an O vacancy with added F near the interface of amorphous Al2O3 on amorphous SiO2, 5.2 Å into the amorphous Al2O3 from interface 1 by hybrid DFT (HSE06) (remark: one site in one model; the glass itself may hold the carrier; includes a wider rearrangement of the stack; this method missed its lab check) => ε(+1/-1) − E_VBM, a-Al₂O₃ 5.11 eV
N on O's site near the interface of amorphous Al2O3 on amorphous InGa3Zn2O8, 6.3 Å into the amorphous InGa3Zn2O8 from interface 1, at a site bonded to 1 Ga + 2 In + 1 Zn by hybrid DFT (HSE06) (remark: one site in one model; a metastable level; the glass itself may hold the carrier; includes a wider rearrangement of the stack; a lower state of another sort isn't counted; not converged with the cell's size; an unsure charge correction; this method missed its lab check) => ε(+4/+3) − E_VBM, a-Al₂O₃ 1.93 eV, trap depth below the conduction band of amorphous Al₂O₃, +4/+3 transition 3.51 eV
interstitial H atom in the vicinity of the a-ZrO₂/a-Al₂O₃ interface, 1.6 Å into the amorphous ZrO2 from interface 2, bonded to 1 O at charge +1, bonded to 2 Zr at charge -1 by hybrid DFT (HSE06) (remark: one site in one model; a metastable level; the H stays a proton, with its electrons on the stack's own atoms; its depth differs with its charge; this method missed its lab check) => ε(0/-1) − E_VBM, a-Al₂O₃ 1.88 eV, trap depth below the conduction band of amorphous Al₂O₃, 0/-1 transition 3.56 eV
As on Ga's site near the interface of Al2O3 on As-terminated In0.5Ga0.5As(001), 5.4 Å into the In0.5Ga0.5As from interface 2, the lower As-terminated (001) face of In0.5Ga0.5As against Al2O3, at a site bonded to 4 As by hybrid DFT (HSE06) (remark: one site in one model; this method missed its lab check) => ε(+1/0) − E_VBM, a-Al₂O₃ 3.89 eV, trap depth below the conduction band of amorphous Al₂O₃, +1/0 transition 1.55 eV